{"compound": "gas-phase reaction GeMe3(StBu) → GeMe3 + StBu", "method": "a collision-limit estimate on r²SCAN-D4//PBE0-D3(BJ)", "remark": "not checked against measurements", "upper-limit estimate of log10(k∞ / s⁻¹) at T = 200 °C": -15.3, "upper-limit estimate of log10(k∞ / s⁻¹) at T = 300 °C": -9.2, "upper-limit estimate of log10(k∞ / s⁻¹) at T = 400 °C": -5.0}
{"compound": "Mg substituting for Al at the (112)[1-10] symmetric tilt grain boundary in θ-CuAl2", "system": "most stable site, one solute atom per 0.83 nm²", "method": "r²SCAN", "r_min(Mg–Cu) measured from the solute [Å]": 2.63, "r_min(Mg–Al) measured from the solute [Å]": 2.76, "Voronoi cell volume of the Mg solute [Å³]": 16.7}
{"compound": "an adlayer of atomic O on Mo/N-terminated β-Mo2N(001)", "system": "1.08 nm² cell", "method": "RPBE//rev-vdW-DF2", "remark": "not checked against measurements", "mean reaction energy per adsorbate for forming the adlayer from O2(g), at 0.9 nm⁻² [eV]": -2.82, "mean reaction energy per adsorbate for forming the adlayer from O2(g), at 3.7 nm⁻² [eV]": -2.66, "mean reaction energy per adsorbate for forming the adlayer from O2(g), at 5.6 nm⁻² [eV]": -2.64, "mean reaction energy per adsorbate for forming the adlayer from O2(g), at 7.4 nm⁻² [eV]": -2.59, "mean reaction energy per adsorbate for forming the adlayer from O2(g), at 9.3 nm⁻² [eV]": -2.58, "mean reaction energy per adsorbate for forming the adlayer from O2(g), at 11.1 nm⁻² [eV]": -2.42}
{"compound": "gas-phase dissociative ionization e⁻ + ZnEt2(NHMe2) → ZnEt(NHMe2)⁺ + C2H5 + 2 e⁻", "method": "ωB97M-V//ωB97X-D3(BJ)", "remark": "not checked against measurements", "0 K thermochemical threshold energy [eV]": 7.62}
{"compound": "initially clean Mo(100) after adsorption of 30.3 F atoms per nm²", "system": "0.79 nm² cell", "method": "r²SCAN+rVV10", "remark": "a rebuilt layer, which a real surface needn't reach; its electronic state is in doubt; r2SCAN+rVV10's magnetism here may be an artefact; this method missed its lab check on level shifts", "E_vac − EF [eV]": 6.58, "work function shift with respect to the unmodified surface [eV]": 2.43}
{"compound": "a-InGaZnO (In:Ga:Zn = 1:2:1)", "system": "O vacancy (charge +1; the missing O was bonded to 2 Ga and 1 Zn; nearest metals Zn at 1.8 Å, Ga at 1.8 Å, Ga at 2.9 Å, Ga at 3.2 Å and Ga at 3.2 Å)", "method": "HSE", "remark": "not checked against measurements; a learned potential made the glass", "energy with respect to the mean of the two adjacent charge states (positive means this state is never stable) [eV]": 0.82}
{"compound": "InGaZnO4 (amorphous, quench rate = 270 K/ps)", "system": "Zn atom (neighbours O at 1.97, 2.01, 2.06 and 2.08 Å; nearest metal Ga at 2.84 Å; 2.54 Å from the defect) at an O vacancy (charge +2; the missing O was bonded to 2 In and 2 Zn; nearest metals In at 2.4 Å, Zn at 2.4 Å, In at 2.4 Å, Zn at 2.5 Å and Zn at 3.2 Å)", "method": "r²SCAN ΔSCF", "remark": "not checked against measurements; a learned potential made the glass; without the cell's charged background, about 0.2 eV higher per unit of positive charge", "Zn 2p chemical shift in binding energy, referenced to the average of all Zn sites in the defect-free film [eV]": 0.77}
{"compound": "pristine Cu(111)", "system": "surface Cu atom (bonded to 9 Cu, and to Cl and Mo of the adsorbate; 0.1 Å above the adsorbate-free surface's top heavy atom; one of 2 alike) beside the adsorbed product of the step MoCl3* → MoCl2* + Cl* (earlier: MoCl5 dissociates at its bond to Cl, then the fragment gives Cl to the face), coverage 1.14 per nm²", "method": "RPBE ΔSCF on r²SCAN+rVV10 geometries", "remark": "its lab check passed, but had no case like this; the product may have lower forms", "Fermi-referenced Cu 2p3/2 XPS binding energy calibrated to a single measured peak [eV]": 932.61, "Cu 2p3/2 core-level shift with respect to the substrate line [eV]": -0.20}
{"compound": "Sc(cyclo[CCHCHCHCH]) adsorbed on Sc/Si-terminated ScSi(010) (axes c < a < b)", "method": "rev-vdW-DF2", "remark": "the program warned about an electronic state", "d_min(Sc–Si), adsorbate Sc to surface Si [Å]": 2.66, "shortest Sc-Sc bond length at the adsorbate/surface interface [Å]": 3.22, "d_min(C–Sc), adsorbate C to surface Sc [Å]": 2.33, "maximum Sc-C bond length within the adsorbate [Å]": 2.49, "maximum C-C bond length within the adsorbate [Å]": 1.44}
{"compound": "wurtzite Al0.75Sc0.25N with Ga on 16.7% of the cation sites", "system": "(0001) film at 0% biaxial strain, one quasi-random Al28Sc12Ga8N48 cell", "method": "r²SCAN+rVV10", "density [g/cm3]": 3.833, "effective frequency of polar phonons polarized perpendicular to c [cm-1]": 607, "effective polar phonon frequency parallel to c [cm-1]": 512}
{"compound": "the reaction CHNH2* → NH2* + CH* on Si-terminated MnP-type RhSi(011) (axes b < a < c)", "method": "r²SCAN+rVV10//rev-vdW-DF2", "remark": "the same calculation in rev-vdW-DF2 missed its lab check", "activation barrier relative to the adsorbed reactant [eV]": 0.89}
{"compound": "SiH(OH)2-GeH3 + H2O2 reaction in water (Si–Ge bond oxidation, cluster model of SiGe)", "system": "3 further explicit waters, etchant at 1 mol/L, multistep oxidation", "method": "ωB97M-V/SMD//B3LYP-D4", "remark": "this method missed its lab check; ωB97M-V's barriers for Ge and SiGe are far above those from measured etch rates", "maximum Gibbs energy rise from the reactants or any minimum to a later transition state at 25 °C [kJ mol⁻¹]": 95.0, "per-bond log10 TST rate (rate in s⁻¹) for 1 M etchant at T = 25 °C": -3.9, "log_10 of the second-order transition-state theory rate constant per bond in M⁻¹ s⁻¹ (25 °C, dilute limit)": -3.9}
{"compound": "non-crystalline Si3N4 with 4.3 surface NH2 and 4.3 surface NH per square nanometer", "system": "reaction N-H* + Mo(cht)(CO)3 → N-Mo(CO)3(cht·H)* (Mo(cht)(CO)3 = tricarbonyl(cycloheptatriene)molybdenum), 1.16 nm² cell", "method": "optB88-vdW//r²SCAN+rVV10", "remark": "r2SCAN+rVV10 missed its lab check on barriers; a higher saddle may lie on the way; a lower path may exist; its edge-sharing tetrahedra may be unusually reactive; one patch of a glass that a learned potential made; the slab has a lower form", "reaction barrier from the adsorbed state [eV]": 1.67, "transition-state level, with the zero of energy at the separated reactants [eV]": 0.67}
{"compound": "substitutional N on one Al site 1.1 Å below the Al-terminated Al3Ta(110) surface", "system": "N relaxes off the site", "method": "r²SCAN+rVV10 on rescaled rev-vdW-DF2 geometries", "remark": "the same calculation in rev-vdW-DF2 missed its lab check on pure metals; metastable, as a structure with a displaced host atom lies lower", "ΔE_sub (N from NH3(g) − 3/2 H2(g), Al to Al(s)) [eV]": 2.60, "segregation energy relative to the equivalent site 4.0 Å below the surface (negative if this site is favored) [eV]": 0.50}
{"compound": "Pca2₁ ZrO2 with Lu on 12.5% and Ta on 12.5% of the cation sites", "system": "stress-free, one quasi-random Zr24Lu4Ta4O64 cell, single domain, axis 1 the long one and 3 along the polarization as counted from fluorite", "method": "r²SCAN+rVV10", "remark": "not checked against measurements", "piezoelectric strain coefficient d33 [pm/V]": -2.7, "piezoelectric strain coefficient d31 [pm/V]": -3.6, "piezoelectric strain coefficient d32 [pm/V]": -2.6, "piezoelectric strain coefficient d15 [pm/V]": -3.3, "piezoelectric strain coefficient d24 [pm/V]": 8.7, "substrate-clamped piezoelectric response d33,f along c [pm/V]": -4.64}
{"compound": "cubic cobalt monoaluminide", "space_group": "Pm-3m", "system": "unsupported 0.8-nm-thick nanosheet with (110) faces, made, 4 atomic layers, with 8.9 O atoms/nm² adsorbed in an ordered layer on the top face, 300 K, current along [001]", "method": "RPBE on rescaled PBEsol geometries", "remark": "not checked against measurements", "ballistic Landauer conductance per unit width at μ − EF = -0.2 eV [G₀/nm]": 8.34, "ballistic Landauer conductance per unit width at μ − EF = -0.1 eV [G₀/nm]": 9.48, "ballistic Landauer conductance per unit width at μ − EF = +0.1 eV [G₀/nm]": 8.92, "ballistic Landauer conductance per unit width at μ − EF = +0.2 eV [G₀/nm]": 8.73}
{"compound": "Fd-3m Ge_(1−x)Te_x with x = 0.463% (2.0×10²⁰ substitutional Te atoms per cm³)", "system": "periodic array of neutral dopants, at the undoped r2SCAN lattice, no spin-orbit coupling, conduction band edge taken at L", "method": "r²SCAN", "remark": "not checked against measurements; the band edge that is followed isn't the host's outermost in this method; its carriers are neither clearly free nor bound", "theoretical ΔEg on doping (host-like band edges) [eV]": -0.021}
{"compound": "bare cubic TaN(100), distorted versus amorphous SiO2 with 4.1 OH per nm²", "system": "initial uptake of methoxo(methyl)bis(methylcyclopentadienyl)hafnium with no inhibitor, precursor at 10 Pa", "method": "transition-state theory on optB88-vdW//r²SCAN+rVV10 (no better than guessing on published processes)", "remark": "r2SCAN+rVV10 missed its lab check on sticking probabilities; first steps on ideal surfaces, not a film's selectivity; one patch of a glass that a learned potential made; the reference surface relaxed to a lower form; the slab has a lower form; this approach missed its lab check on selectivity; uptake on TaN(100) may be too high", "log₁₀ of the uptake selectivity ratio, TaN(100) over SiO2, at 150 °C": 0.0, "log₁₀ of the uptake selectivity ratio, TaN(100) over SiO2, at 250 °C": 0.0}
{"compound": "α-cristobalite SiO2(101) with 4.9 single Si-OH groups per nm²", "system": "reaction O-H* + O-Hf(NEtMe)3* → (O)2Hf(NEtMe)2* + HNEtMe (later ligand exchange; following O-H* + Hf(NEtMe)4 → O-Hf(NEtMe)3* + HNEtMe; the grafted Hf is bonded to one O and one OH of the surface), 1.63 nm² cell", "method": "ωB97M-V//r²SCAN+rVV10", "remark": "not checked against measurements", "reaction energy with products at infinite separation [eV]": -0.13, "energy change of reaction to the separated products at the most favorable site identified [eV]": -0.26, "reaction energy, final state = products on the surface before desorption [eV]": -0.55, "energy needed to release the adsorbed product into the gas phase [eV]": 0.42}
{"compound": "Si₂N dangling-bond center near the Si(001)–Si2N2O interface after H addition", "system": "4.6 Å into the amorphous Si2N2O from interface 1", "method": "r²SCAN", "remark": "one site in one model; a lower structure may be missing; not checked against measurements", "binding energy (positive if bound) relative to interstitial H 4.5 Å into the amorphous Si2N2O (Fermi level at the VBM of Si) [eV]": 0.72, "binding energy (positive if bound) relative to interstitial H 4.5 Å into the amorphous Si2N2O (Fermi level at mid-gap of Si) [eV]": 0.72, "binding energy (positive if bound) relative to interstitial H 4.5 Å into the amorphous Si2N2O (Fermi level at the CBM of Si) [eV]": 0.72}
{"compound": "aqueous cleavage of the As-O bond of As(OH)2-OAs(OH)2 (a cluster model of the native oxide of a III-V compound of As) by acid hydrolysis with H3O⁺", "system": "3 further explicit waters, etchant at 1 mol/L, associative path", "method": "r²SCAN-D4/SMD//B3LYP-D4", "remark": "this method missed its lab check; probably too high, as the hydronium must stay beside the bond", "maximum Gibbs energy rise from the reactants or any minimum to a later transition state at 25 °C [kJ mol⁻¹]": 58.7, "per-bond log10 TST rate (rate in s⁻¹) for 1 M etchant at T = 25 °C": 2.5}
{"compound": "mitrofanovite Pt3Te4", "system": "r2SCAN structure", "method": "HSE", "remark": "without dispersion, so weakly bound layers or chains may lie too far apart", "(ρ₀λ)_a, constant mean free path [×10⁻¹⁶ Ω m²]": 17.2, "product of bulk resistivity and electron mean free path for current along c, with constant mean free path [×10⁻¹⁶ Ω m²]": 51.7, "resistivity scaling figure of merit ρλ (constant-λ approximation, from orientation-averaged σ) [×10⁻¹⁶ Ω m²]": 22.1}
{"compound": "the reaction SiF* → F* + Si* on Rh(211)", "method": "optB88-vdW//rev-vdW-DF2", "remark": "not checked against measurements", "reaction energy at infinite separation of the adsorbed species [eV]": 1.00}
{"compound": "amorphous In-Ga mixed oxide with a molar In-to-Ga ratio of 1:2", "system": "Ga atom (neighbours O at 1.82, 1.88, 1.90 and 1.93 Å; H at 2.04 Å; nearest metal Ga at 2.87 Å; 2.04 Å from the defect) at interstitial H (charge 0; as H on metal; nearest metals Ga at 2.0 Å, Ga at 2.7 Å, Ga at 2.8 Å, Ga at 3.0 Å and Ga at 3.1 Å)", "method": "LAK on r²SCAN geometries", "remark": "a learned potential made the glass; the isotropic part lacks core polarization; this form is never the stable one in HSE06", "isotropic component of the ⁶⁹Ga hyperfine coupling tensor [MHz]": -133, "principal hyperfine parameter Aii(⁶⁹Ga), smallest by absolute value [MHz]": -105, "⁶⁹Ga hyperfine principal value (intermediate in magnitude) [MHz]": -146, "⁶⁹Ga hyperfine coupling Azz (largest-magnitude principal value) [MHz]": -148}